DFT results

| crystal | symmetry | method | result |
|---|---|---|---|
| Ca2Pd3Al (10-11) | R-3m | r²SCAN | surface energy per unit area 1.1 J/m² |
| chalcopyrite BeSnAs2 | I-42d | a fit to the RPA's screening (on r²SCAN's bands) | screening parameter μ 1.20 Å⁻¹ |